| crystal | system | functional | remark | ¹⁷O NMR quadrupolar coupling parameter C_Q [MHz] |
|---|---|---|---|---|
| non-crystalline InGaZnO4 | O atom (bonded to 3 In; 3.24 Å from the defect) at interstitial H (charge +1; as a hydroxyl; nearest metals In at 2.6 Å, In at 2.6 Å, In at 2.8 Å, Ga at 3.3 Å and In at 3.3 Å) | LAK on r2SCAN geometries | such values missed their lab check; a learned potential made the glass | 4.31 |